According to r2SCAN, caesium dichloroiodide (CsICl2) [#205] has a G of 2 GPa and a Young's modulus of 6 GPa. According to r2SCAN, NbVC2 [#166] (no spin) has a G of 217 GPa and a Young's modulus of 529 GPa. According to r2SCAN, EuTaO4 [P2/c] has a G of 73 GPa and a Young's modulus of 189 GPa. According to PBE, Nb3CN2 [#164] has a G of 148 GPa and a Young's modulus of 380 GPa.